Calculated properties

The etch step (*Si)(*SiH)SiF2 + F2(g) → (*Si)SiF3 + *SiHF (F2 breaking the Si-Si chain bond; once the site has reacted with 1 HF) on Si(110):H (1 H per top Si) (A_cell = 1.25 nm²) was studied in HSE06-D3(BJ)//r2SCAN+rVV10 (remark: not checked against measurements; the molecule's second half may instead land elsewhere or escape), where its product energy relative to the separated reactants equals -7.34 eV. The reaction Hf-N + H2 → Hf-H + H-N of one molecule with one Hf-N bond in Hf2Si2O5N2 (amorphous) (single typical site: bond length 2.41 Å, Hf under attack with 5 O and 3 N neighbors, departing N with 2 Si and 2 Hf neighbors and angles to the bond of 90°, 97° and 129°) was studied in r2SCAN on r2SCAN+rVV10 geometries (remark: the same calculation in r2SCAN+rVV10 missed its lab check on reaction energies; a learned potential made the glass; other bonds change too; the search is unsure in glasses with a metal; the attacked bond doesn't fully break; the search may have missed a lower form; the product is barely a minimum), where its energy change on reaction, starting from the free gas and the gas-free glass (negative when favoured) equals 2.48 eV. Within HSE06-D3(BJ)//r2SCAN+rVV10, the etch step (*Si)2SiCl2 → the surface without it + SiCl2(g) (SiCl2 leaving; once the site has reacted with 1 HCl) on Cl/Si0.5Ge0.5(100)-(2×1) at a coverage of one Cl on each dimer atom (at the Si that starts bonded to Cl at 2.06, Cl at 2.07, Si at 2.36 and Si at 2.38 Å, whose 2.36 Å bond breaks, whose 2.38 Å bond breaks, 1.22 nm² cell) (remark: r2SCAN+rVV10 missed its lab check on desorption; includes the strain of a crowded layer; one random arrangement of the alloy; other bonds change too) is found to have a ΔE_rxn (to separated products) of 3.24 eV and a desorption energy E_des of the volatile product of 0.92 eV. the reaction Al(CH3)ClI* → AlClI* + CH3* on Al/Cu-terminated η2-CuAl(001) (axes b < c < a) was studied in optB88-vdW//rev-vdW-DF2 (remark: this method puts whole depositions too far uphill), where its reaction energy relative to isolated adsorbed species, without coadsorbate interactions equals 0.19 eV.